DFT results

amorphous 4:1:1 indium-gallium-zinc oxide, O atom (bonded to 4 In; 2.99 Å from the defect) at interstitial H (charge +1; as a hydroxyl; nearest metals Ga at 2.6 Å, In at 2.6 Å, In at 2.8 Å, In at 3.0 Å and In at 3.3 Å)
functional: DFT (r2SCAN)
remark: such values missed their lab check; a learned potential made the glass; the structure isn't a minimum in HSE06; includes a lasting rearrangement of the glass
oxygen-17 quadrupolar coupling C_Q: 2.78 MHz
quadrupolar asymmetry: 0.72